DFT results

Calculations on the reaction C4H9S* + H2 → BuSH + H* at a full inhibitor layer of butanethiol (bound by BuSH + OH* → C4H9S* + H2O; 3.8 per nm²) on amorphous RuO2 film on Ru(0001) bearing 3.8 OH/nm² (model of the native oxide on Ru) (1.57 nm² cell) with r²SCAN+rVV10 (remark: a structure isn't fully relaxed; its electronic state is in doubt; one patch of a glass that a learned potential made) yield a H–S separation at the saddle point for the bond that forms of 1.94 angstrom, a H-H separation in the transition state, bond broken in the reaction of 1.02 angstrom, a S-Ru interatomic distance at the TS geometry (shorter of two bonds broken in the reaction) of 2.30 angstrom, a sulfur–ruthenium distance in the transition state for the longer of the two such bonds broken in the reaction of 2.44 angstrom, a lower bound on the imaginary frequency of the transition state of 1147 1/cm and a ZPE contribution to the energy of the transition state measured from the separated reactants of 0.07 eV.

With r²SCAN+rVV10, we obtain for the reaction C4H9S* + H2O → BuSH + OH* at a full inhibitor layer of butanethiol (bound by BuSH → C4H9S* + ½ H2; 5.4 per nm²) on pristine Pt(111) (1.67 nm² cell) (remark: the reference surface relaxed to a lower form) a H–S separation at the saddle point for the bond that forms of 1.42 angstrom, a dTS(O–H) of the bond cleaved in the reaction of 1.73 angstrom, a S-Pt interatomic distance at the TS geometry (shorter of two bonds broken in the reaction) of 2.44 angstrom, a sulfur–platinum distance in the transition state for the longer of the two such bonds broken in the reaction of 2.99 angstrom, a lower bound on the imaginary frequency of the transition state of 166 1/cm and a ZPE contribution to the energy of the transition state measured from the separated reactants of -0.01 eV.